{"formula": "GeLaPRu2", "sg": "No. 107", "case": "neutral La self-interstitial, calculated in a cell of 25 atoms", "xc": "optB86b-vdW", "average DOS within approximately ±0.4 eV of the Fermi level [states/eV per atom]": 0.424}
{"formula": "MgMo4Ir5", "sg": "P4/mmm", "case": "neutral Mo vacancy (site 2 of 2), 40-atom cell", "xc": "r2SCAN+SOC", "average DOS within approximately ±0.4 eV of the Fermi level [states/eV per atom]": 0.681}
{"formula": "CNTa4", "sg": "No. 12", "case": "neutral N self-interstitial, calculated in a cell of 36 atoms", "xc": "SG4", "average DOS within approximately ±0.4 eV of the Fermi level [states/eV per atom]": 0.358}
{"formula": "B2 NiAl", "sg": "Pm-3m", "xc": "SOGGA", "average DOS within approximately ±0.4 eV of the Fermi level [states/eV per atom]": 0.448}
{"formula": "WSi2C3", "sg": "P3m1", "case": "neutral C vacancy (next to 4 Si), 24-atom cell", "xc": "DFT-r2SCAN", "average DOS within approximately ±0.4 eV of the Fermi level [states/eV per atom]": 0.309}
{"formula": "Re3P4", "sg": "P-1", "case": "Fe substituting for Re (11-fold site), 1 in 15", "xc": "r2SCAN+SOC", "average DOS within approximately ±0.4 eV of the Fermi level [states/eV per atom]": 0.399}
{"formula": "Al3CuGa4La2", "sg": "No. 21", "case": "Fe-on-Al substitution (5-fold site), 1 of 9 replaced", "xc": "DFT-r2SCAN", "average DOS within approximately ±0.4 eV of the Fermi level [states/eV per atom]": 0.309, "spin polarization around the Fermi energy [%]": -11.32, "net spin magnetisation per cell [μ_B]": 2.484, "maximum local spin moment [μ_B]": 2.532}
{"formula": "As5In6Sb", "sg": "No. 2", "case": "Se-on-As substitution (site 2 of 3), 1 of 10 replaced", "xc": "DFT-PBEsol", "average DOS within approximately ±0.4 eV of the Fermi level [states/eV per atom]": 0.437}
{"formula": "MnTiVW", "sg": "No. 216", "xc": "DFT-HSE06", "average DOS within approximately ±0.4 eV of the Fermi level [states/eV per atom]": 0.951}
{"formula": "Pd6SiSb2", "sg": "P31m", "case": "Bi substituting for Sb, 1 in 12", "xc": "DFT-r2SCAN", "average DOS within approximately ±0.4 eV of the Fermi level [states/eV per atom]": 0.324}
{"formula": "CoCu3Ni4", "sg": "No. 1", "xc": "DFT-r2SCAN", "average DOS within approximately ±0.4 eV of the Fermi level [states/eV per atom]": 0.873, "spin polarization around the Fermi energy [%]": -62.84, "maximum local spin moment [μ_B]": 1.938}
{"formula": "Pd3Sc4Zn", "sg": "No. 123", "case": "neutral Sc vacancy defect (next to 8 Pd and 6 Sc), calculated in a cell of 32 atoms", "xc": "SG4", "average DOS within approximately ±0.4 eV of the Fermi level [states/eV per atom]": 0.696}
{"formula": "Al8Co3Cu2", "sg": "No. 65", "case": "Ir-on-Co substitution (8-fold site), 1 of 6 replaced", "xc": "DFT-r2SCAN", "average DOS within approximately ±0.4 eV of the Fermi level [states/eV per atom]": 0.334}
{"formula": "Al5Ni2RhRu2", "sg": "No. 99", "xc": "rev-vdW-DF2", "average DOS within approximately ±0.4 eV of the Fermi level [states/eV per atom]": 0.451}
{"formula": "Cu4Se5Te", "sg": "No. 59", "xc": "DFT-PBEsol", "average DOS within approximately ±0.4 eV of the Fermi level [states/eV per atom]": 0.553}
{"formula": "YbCuSb", "sg": "Cmc21", "case": "Bi substituting for Sb, 1 in 8", "xc": "DFT-PBEsol", "remark": "doubtful", "average DOS within approximately ±0.4 eV of the Fermi level [states/eV per atom]": 3.772}
{"formula": "AgBa2Ir3Sn4", "sg": "No. 21", "case": "Al-on-Sn substitution (site 1 of 3), 1 of 12 replaced", "xc": "r2SCAN+SOC", "average DOS within approximately ±0.4 eV of the Fermi level [states/eV per atom]": 0.656}
{"formula": "Ag2CaSe4Te", "sg": "No. 74", "case": "neutral Ag vacancy defect (site 2 of 2), calculated in a cell of 32 atoms", "xc": "DFT-r2SCAN", "average DOS within approximately ±0.4 eV of the Fermi level [states/eV per atom]": 0.479}
{"formula": "Nb3SnS6", "sg": "P6322", "case": "Ta substituting for Nb (site 2 of 2), 1 in 12", "xc": "DFT-PBEsol", "average DOS within approximately ±0.4 eV of the Fermi level [states/eV per atom]": 0.327}
{"formula": "Li2MnSe4Zr", "sg": "No. 10", "case": "neutral antisite Mn on the Li sublattice (site 1 of 2), calculated in a cell of 32 atoms", "xc": "DFT (LDA)", "remark": "not the ground state", "average DOS within approximately ±0.4 eV of the Fermi level [states/eV per atom]": 0.239, "spin polarization around the Fermi energy [%]": 5.13, "net spin magnetisation per cell [μ_B]": 24.16, "maximum local spin moment [μ_B]": 4.426}
{"formula": "D022 NbAl3", "sg": "I4/mmm", "case": "Ni substituting for Nb, 1 in 9", "xc": "r2SCAN+rVV10", "average DOS within approximately ±0.4 eV of the Fermi level [states/eV per atom]": 0.177}
{"formula": "CHf3N2Nb", "sg": "No. 44", "case": "neutral C vacancy defect, calculated in a cell of 35 atoms", "xc": "DFT-r2SCAN", "average DOS within approximately ±0.4 eV of the Fermi level [states/eV per atom]": 0.426}
{"formula": "As3In4N", "sg": "No. 38", "xc": "SOGGA", "average DOS within approximately ±0.4 eV of the Fermi level [states/eV per atom]": 0.187}
{"formula": "L12 Cu3Pt", "case": "Sc-on-Cu substitution, 1 of 24 replaced", "xc": "r2SCAN+D3(BJ)+SOC", "average DOS within approximately ±0.4 eV of the Fermi level [states/eV per atom]": 0.339}
{"formula": "Ba4Ni", "sg": "No. 43", "case": "neutral Ba self-interstitial, calculated in a cell of 30 atoms", "xc": "DFT-PBEsol", "average DOS within approximately ±0.4 eV of the Fermi level [states/eV per atom]": 1.078}
{"formula": "SrScAs", "sg": "P4/nmm", "case": "neutral Sc vacancy, 48-atom cell", "xc": "HISS", "average DOS within approximately ±0.4 eV of the Fermi level [states/eV per atom]": 0.501}
{"formula": "BaMg2AgIn", "sg": "I4mm", "case": "Zn substituting for Ag, 11.1% Zn", "xc": "DFT-HSE06", "average DOS within approximately ±0.4 eV of the Fermi level [states/eV per atom]": 0.541}
{"formula": "Mo7V5", "sg": "No. 12", "xc": "r2SCAN+SOC", "average DOS within approximately ±0.4 eV of the Fermi level [states/eV per atom]": 0.680}
{"formula": "AgBaGa3Hg", "sg": "No. 194", "xc": "DFT-r2SCAN", "average DOS within approximately ±0.4 eV of the Fermi level [states/eV per atom]": 0.340, "isotropic shear modulus μ (Hill approximation) [GPa]": 25.35, "VRH-averaged elastic modulus E [GPa]": 65.91, "highest zone-center phonon frequency of the computed cell [cm⁻¹]": 185.4, "ν (Hill average)": 0.300, "longitudinal wave velocity of the polycrystalline aggregate [km s⁻¹]": 3.328}
{"formula": "Bi8Pd3Pt", "sg": "No. 148", "case": "neutral antisite Bi on the Pd sublattice, calculated in a cell of 24 atoms", "xc": "DFT-r2SCAN", "average DOS within approximately ±0.4 eV of the Fermi level [states/eV per atom]": 0.453}
{"formula": "Co3GeMn2", "sg": "No. 164", "case": "Ga-on-Ge substitution, 1 of 6 replaced", "xc": "DFT-HSE06", "average DOS within approximately ±0.4 eV of the Fermi level [states/eV per atom]": 0.310, "spin polarization around the Fermi energy [%]": -24.47, "net spin magnetisation per cell [μ_B]": 66.29, "maximum local spin moment [μ_B]": 3.587}
{"formula": "Cu3GeLa2", "sg": "No. 69", "case": "neutral La vacancy defect (next to 8 Cu and 4 Ge), calculated in a cell of 36 atoms", "xc": "DFT-PBEsol", "average DOS within approximately ±0.4 eV of the Fermi level [states/eV per atom]": 0.683}